Computed values

At the BEEF-vdW level, Sc₁₀Sb₅As₃Se₂ (space group Pm) (remark: doubtful: it includes the strain energy of another functional's geometry) shows a mixing energy relative to Sc₅Sb₄Se and Sc₅As₄Se in the I4/m structure of 21.88 meV per atom.